DFT results

Q: What does HISS give for TiInF6 (R-3m) (remark: doubtful)?
A: The calculated bandgap is 0.76 eV.

Task: estimate the HSE06+D3(BJ) result for C₆H₁₆Al₂Cl₄N₂ (P1̄) (at a pressure of 1 GPa).
Answer: calculated bandgap 7.03 eV

Task: estimate the hybrid DFT (HSE06) result for CaCdNb₄O₁₂ (C2/m) (-1.5% [010] uniaxial strain).
Answer: calculated bandgap 4.86 eV

Q: What does r2SCAN0 give for stannite Ag₂S₄SnZn (at a pressure of 1.5 GPa)?
A: The calculated bandgap is 2.35 eV.